DFT results

tetragonal FrTl2Cl3 (No. 139) was studied in DD-PBE0, where its calculated energy band gap equals 5.20 eV.

CdTiO3 (Cmc21) (on the lattice of ZnTiO3) was studied in HSE12, where its calculated energy band gap equals 4.40 eV. Experimentally, unstrained CdTiO3 (phase not stated) has a band gap of 2.8 eV.

Within r2SCAN meta-GGA, monoclinic CsK3Au2Sb2 (No. 6) (at the lattice parameters of CsK3Au2As2) is found to have a ⟨d_NN⟩ of 3.038 Å and an average Sb-site bond length (2 nearest neighbors) of 2.641 Å.

Within r2SCAN+rVV10, orthorhombic YAl2GaN4 (No. 25) is found to have an E_form of -1.30 eV per atom.

tetragonal BaZnCd3 (No. 107) was studied in PET-OMat-S (machine-learned potential), where its V/N equals 27.7 Å³/atom.

tetragonal Fr2NbSeCl5 (No. 107) (uniaxial strain ∥ [001]: +3%) was studied in r2SCAN meta-GGA (remark: without LO-TO splitting), where its highest optical phonon frequency at Γ equals 337 cm-1.

rhombohedral lithium indium sulfide (LiInS2) (No. 160) was studied in r2SCAN meta-GGA, where its E_form equals -1.06 eV per atom.

trigonal Ba3P2O2Se6 (No. 164) was studied in HSE06 hybrid DFT, where its calculated energy band gap equals 1.96 eV.

Within PET-MAD-S 1.6 (machine-learned potential), orthorhombic MoWO5 (No. 38) is found to have a B_0 of 219 GPa.

Within HISS, tetragonal ZrVGe (No. 139) is found to have a calculated energy band gap of 0.00 eV.

Within WC, ScAu4In (Cmmm) (on the lattice of YAu4In) is found to have a calculated energy band gap of 0.00 eV.

tetragonal magnesium gallium selenide (MgGa2Se4) (No. 121) was studied in DFT (PBEsol), where its lowest ω_opt(Γ) (< 0 if imaginary) equals 76.94 cm-1.

Within DFT (PBEsol), orthorhombic W3Rh5 (No. 38) (external pressure of 3 GPa) is found to have a V/N of 14.0 Å³/atom.

Within HSE06 hybrid DFT, trigonal Ga4Bi2AsSb (No. 156) (remark: without LO-TO splitting) is found to have a highest optical phonon frequency at Γ of 244 cm-1.

Within r2SCAN meta-GGA, monoclinic CuAlSTe (No. 9) (ε_biax = +3% in the (001) plane) is found to have a lowest ω_opt(Γ) (< 0 if imaginary) of 69.76 cm-1, a relative permittivity ε_r (electronic contribution, averaged over directions) of 7.466 and a zero-frequency electronic refractive index (directional average) of 2.732.

hexagonal PdIn (No. 194) was studied in TM, where its density of states within about 0.2 eV of the Fermi energy equals 0.374 states/eV per atom.

tetragonal ZrCoNiSi2 (No. 119) (uniaxial strain ∥ [001]: +1%) was studied in DFT (PBEsol), where its lowest ω_opt(Γ) (< 0 if imaginary) equals 174.7 cm-1.

Within DFT (PBEsol), triclinic Bi5SbWO12 (No. 1) (+4.5% (010) biaxial strain, out-of-plane dimension fixed) (remark: without LO-TO splitting) is found to have a highest optical phonon frequency at Γ of 795 cm-1.

trigonal Mn2OsC6As6 (No. 162) was studied in mBEEF, where its density of states within about 0.4 eV of the Fermi energy equals 0.143 states/eV per atom, its DOS spin polarization near E_F equals 87.93 % and its maximum atom-resolved spin moment equals 4.263 μ_B.

LaPd2Si (R-3m) was studied in optB88-vdW, where its V/N equals 20.6 Å³/atom.

Within WC, orthorhombic Nb3Ru (No. 71) is found to have a V/N of 16.4 Å³/atom.

Within DD-RSH-CAM, AlB2As3 (P3m1) is found to have a calculated energy band gap of 1.03 eV.

rhombohedral Rb2FeRuO6 (No. 160) was studied in DFT-LDA (remark: doubtful: it includes the strain energy of another functional's geometry), where its E_form equals -1.65 eV per atom.

trigonal W4Se5Te3 (No. 156) was studied in r2SCAN+rVV10+SOC, where its E_form equals -0.36 eV per atom.